Within DFT-r2SCAN, a neutral Ag interstitial in Ag7Sn (Fm-3m) (32-atom cell) (remark: doubtful) is found to have a N(E) within ~0.4 eV of E_F of 0.284 states/eV per atom.
Within DFT-r2SCAN, Zr3Ge2 (P4/mbm) is found to have a N(E) within ~0.4 eV of E_F of 0.681 states/eV per atom.
A Nb substitutional on Zr (Nb_Zr) in Pd4ZrCa3 (P4/mmm, #123) (on 1 of 4 sublattice sites) was studied in OFR2, where its N(E) within ~0.4 eV of E_F equals 0.491 states/eV per atom.
Within SOGGA, Mo9W2 (C2/m, #12) is found to have a N(E) within ~0.4 eV of E_F of 0.621 states/eV per atom.
Pd3B2 (R-3c, #167) was studied in DFT-r2SCAN, where its N(E) within ~0.4 eV of E_F equals 0.179 states/eV per atom, its VRH shear modulus G equals 60.07 GPa, its VRH-averaged elastic modulus E equals 163.2 GPa, its C11 equals 262.1 GPa, its C12 equals 134.7 GPa and its C13 equals 179.3 GPa.
Li3Pt3Ca2Sr4 (P1, #1) was studied in DFT-r2SCAN, where its N(E) within ~0.4 eV of E_F equals 0.544 states/eV per atom and its excess enthalpy over a mechanical mixture of R3m Sr2PtLi and R3m Ca2PtLi equals 1.106 meV atom⁻¹.
Cl substituting for Se (next to 3 Mg and 3 Sc) in MgScSe2 (P-3m1) (1 in 18) was studied in AM05, where its N(E) within ~0.4 eV of E_F equals 0.415 states/eV per atom.
A Zr substitutional on Ca (Zr_Ca) in Ni2YCaAs2 (P-3m1, #164) (on 1 of 4 sublattice sites) was studied in DFT-PBEsol, where its N(E) within ~0.4 eV of E_F equals 0.499 states/eV per atom.
Hf substituting for Zr (7-fold site) in Zr5Sb4 (P63/mcm) (10% Hf) was studied in DFT-r2SCAN, where its N(E) within ~0.4 eV of E_F equals 0.559 states/eV per atom.
Within DFT (LDA), Al5Cu5Ag2 (P3m1, #156) is found to have a N(E) within ~0.4 eV of E_F of 0.326 states/eV per atom.
GaZnCu6 (P-6m2, #187) was studied in DFT-r2SCAN, where its N(E) within ~0.4 eV of E_F equals 0.281 states/eV per atom.
La2Ag3GaAl4 (P-4m2) was studied in DFT-HSE06, where its N(E) within ~0.4 eV of E_F equals 0.388 states/eV per atom.
Within DFT-r2SCAN, Ni4Pt4Mn3 (Immm, #71) is found to have a N(E) within ~0.4 eV of E_F of 0.765 states/eV per atom, a spin polarization around the Fermi energy of -31.04 % and a largest atomic spin magnetic moment of 3.991 μB.
Within DFT-PBEsol, Pd substituting for Au (next to 11 Au, 1 Pt and 1 Sr) in SrPtAu11 (P-1) (1 in 22) is found to have a N(E) within ~0.4 eV of E_F of 0.319 states/eV per atom.
PdIrLa4Te2 (P2/m, #10) was studied in r2SCAN+SOC, where its N(E) within ~0.4 eV of E_F equals 0.607 states/eV per atom.
Within DFT-r2SCAN, a vanadium substitutional on Ta in AlTa4S8 (F-43m, #216) (V doping level: 6.25%) (remark: doubtful: the cells may differ in a second way, such as a distortion that only some of them made, so their differences needn't come from the stated change) is found to have a N(E) within ~0.4 eV of E_F of 0.321 states/eV per atom.
Within rVV10, PdCo6 (P-3m1, #164) is found to have a N(E) within ~0.4 eV of E_F of 1.020 states/eV per atom, a spin polarization around the Fermi energy of -59.39 % and a largest atomic spin magnetic moment of 1.779 μB.
Ga4Zr5 (P6_3/mcm, #193) was studied in DFT-HSE06, where its N(E) within ~0.4 eV of E_F equals 0.692 states/eV per atom.
Within r2SCAN+D3(BJ)-ATM, Ga5InN4As2 (Cm, #8) is found to have a N(E) within ~0.4 eV of E_F of 0.044 states/eV per atom.
Within vdW-DF2, a S substitutional on Se (S_Se) in Zn4Zr3Se (I4/mcm, #140) (on 1 of 4 sublattice sites) is found to have a N(E) within ~0.4 eV of E_F of 0.506 states/eV per atom.
Within r2SCAN+D3(BJ)+SOC, a Ti substitutional on Hf (Ti_Hf) (14-fold site) in Hf4O (Pm-3m, #221) (on 1 of 32 sublattice sites) is found to have a N(E) within ~0.4 eV of E_F of 0.681 states/eV per atom.
Within DFT-PBEsol, WNiGe (Pnma) is found to have a N(E) within ~0.4 eV of E_F of 0.493 states/eV per atom.
Within DFT-PBEsol, BiIn4Ag15 (P4/mmm, #123) (remark: doubtful) is found to have a N(E) within ~0.4 eV of E_F of 0.311 states/eV per atom.
Within DFT-HSE06, a neutral native O interstitial (O_i) in SnAl2Sr3O9 (P-3m1, #164) (45 atoms/cell) is found to have a N(E) within ~0.4 eV of E_F of 0.372 states/eV per atom.
A neutral C interstitial defect (C_i) in AlB2-type UB2 (36 atoms/cell) was studied in DFT-HSE06, where its N(E) within ~0.4 eV of E_F equals 0.580 states/eV per atom.
A neutral native Ti interstitial (Ti_i) in TiNaCs2F6 (Fm-3m, #225) (30 atoms/cell) was studied in rMS-RPBEl, where its N(E) within ~0.4 eV of E_F equals 0.216 states/eV per atom, its spin polarization around the Fermi energy equals 59.68 %, its net spin magnetic moment per cell equals 3.233 μB and its largest atomic spin magnetic moment equals 0.960 μB.
An Al substitutional on Pt (Al_Pt) (12-fold site) in Pt5CrAs (P4/mmm, #123) (on 1 of 20 sublattice sites) was studied in DFT-PBEsol, where its N(E) within ~0.4 eV of E_F equals 0.754 states/eV per atom, its spin polarization around the Fermi energy equals 59.18 %, its net spin magnetic moment per cell equals 13.23 μB and its largest atomic spin magnetic moment equals 2.914 μB.
A neutral Mg vacancy (V_Mg) (site 4 of 5) in InAgMg14 (P4/mmm, #123) (32 atoms/cell) was studied in HSE12, where its N(E) within ~0.4 eV of E_F equals 0.384 states/eV per atom.
A neutral Ag vacancy (V_Ag) (10-fold site) in Ga4Ag8Sr (C2/m, #12) (26 atoms/cell) was studied in rev-vdW-DF2, where its N(E) within ~0.4 eV of E_F equals 0.327 states/eV per atom.
A Pb substitutional on Sn (Pb_Sn) (site 1 of 3) in ordered Sn0.3Ge0.6Si0.1 (Cm, #8) (on 1 of 9 sublattice sites) was studied in HSE03, where its N(E) within ~0.4 eV of E_F equals 0.026 states/eV per atom.
Within rev-vdW-DF2, VTaN (P3m1, #156) is found to have a N(E) within ~0.4 eV of E_F of 0.529 states/eV per atom.
Within v2-sregTM, a neutral Ni-on-Pt antisite (site 2 of 4) in TiPt4Ni3Si8 (Pm) (32-atom cell) is found to have a N(E) within ~0.4 eV of E_F of 0.420 states/eV per atom.